Simulation summary

r2SCAN+rVV10 predicts that MgSn3Se4 (space group R-3m, #166) has a F_vib(50 K) of 18 meV per atom, a F_vib(100 K) of 11 meV per atom, a F_vib(200 K) of -18 meV per atom, a F_vib(298 K) of -59 meV per atom, a F_vib(600 K) of -229 meV per atom and a F_vib(1000 K) of -515 meV per atom.
r2SCAN+U gives SrCu3Mn4O12 (space group Im-3, #204) a per-axis rms displacement of Sr atoms from equilibrium at 298 K of 0.058 angstrom, a per-axis rms displacement of Cu atoms from equilibrium at 298 K of 0.064 angstrom, a per-axis rms displacement of Mn atoms from equilibrium at 298 K of 0.050 angstrom and a per-axis rms displacement of O atoms from equilibrium at 298 K of 0.067 angstrom.
r²SCAN gives Li2SeO4 (space group R-3, #148) (T/K = 600) a 3rd-order/2nd-order force ratio in percent for thermal displacements with classical statistics of 25, a four-phonon share of heat-carrying phonon scattering in per cent of 28 and a percentage contribution of tunneling to thermal conductivity of 35.
HSE06 + spin-orbit coupling predicts that Zr3Pd4Bi2Sb2 (space group I-42m, #121) has an intrinsic thermopower at room temperature with a scattering rate proportional to the density of states of -885 uV/K, an intrinsic thermopower at 600 K with a scattering rate proportional to the density of states of -421 uV/K and an intrinsic thermopower at 900 K with a scattering rate proportional to the density of states of -259 uV/K.